Compound; Case; Functional; Remark; Core-level Al 2p3/2 binding energy (from the vacuum level of the adsorbate-free surface, calibrated to one measured line) [eV]
(0001) surface of AlN with three fluorine atoms for every four outermost aluminum atoms; "surface Al atom (bonded to 3 N, and to Cl of the adsorbate; 1.7 Å below the adsorbate-free surface's top heavy atom; one of 2 alike) beside intact adsorbed ZrCl4, coverage 1.00 per nm²"; PBEsol ΔSCF on r²SCAN+rVV10 geometries; "its lab check passed, but had no case like this; the slab has an unscreened polarization field; the slab's own field lowers the top's lines by roughly 0.55 eV against the substrate's; its calibration, in a metal, may not carry over; a bond of the surface opens"; 80.14